Computed values

1. dimerized Si(100)-(2×1), θ(H) = 1 ML, one H on every dimer atom, reaction Si-H* + MoOCl4 → Si-MoOCl3* + HCl (ligand exchange on a hydrogen-ended surface), 1.18 nm² cell: r²SCAN+rVV10 (remark: not checked against measurements; a more strongly bound state lies off this path) adsorption energy before reaction (negative if bound) -0.75 eV
2. α-cristobalite SiO2(101) with 4.9 single silanols per nm², reaction O-H* + Mo(NtBu)2(NMe2)2 → O-Mo(NtBu)(NHtBu)(NMe2)2* (addition across a double bond), 1.63 nm² cell: RPBE//r²SCAN+rVV10 (remark: not checked against measurements) adsorption energy before reaction (negative if bound) 0.39 eV, reaction energy (from the separated reactants to the product) 0.62 eV, reaction energy (from the separated reactants to the product, at the best site found) 0.70 eV
3. bare Ge(100), with buckled dimers (p(2×2)), reaction HfCl4 → HfCl3* + Cl* (dissociative adsorption), 1.28 nm² cell: RPBE//r²SCAN+rVV10 (remark: not checked against measurements) adsorption energy before reaction (negative if bound) -0.04 eV, reaction energy (from the separated reactants to the product) 0.13 eV, reaction energy (from the separated reactants to the product, at the best site found) 0.37 eV
4. Si0.5Ge0.5(100), with OH on each dimer's Si and H on its Ge, on alternate sides of the row, reaction O-H* + SiMe3(NMe2) → O-SiMe3* + HNMe2 (first ligand exchange), 1.22 nm² cell: rev-vdW-DF2//r²SCAN+rVV10 (remark: not checked against measurements; one random arrangement of the alloy) adsorption energy before reaction (negative if bound) -0.81 eV, reaction energy (from the separated reactants to the separated products) -0.94 eV, reaction energy (from the separated reactants to the separated products, at the best site found) -0.98 eV, reaction energy (from the separated reactants to the adsorbed products, before desorption) -1.25 eV, desorption energy of the gaseous product 0.30 eV